Simulation summary

According to PET-OMat-S (machine-learned potential), Ag2HgSiSe3Te in No. 8 ((010)-plane biaxial strain: +1.5%, cell clamped out of plane) has an energy relative to the unstrained structure of 3.824 meV per atom and a mean biaxial stress (tension positive) of 1.392 GPa. At the vdW-DF-C09 level, ordered CdS0.8Se0.2 in No. 87 (under uniaxial strain of +2% in the [001] direction, other dimensions fixed) shows an energy relative to the unstrained structure of 3.614 meV per atom and a stress along the uniaxial loading direction (positive for tension) of 2.753 GPa.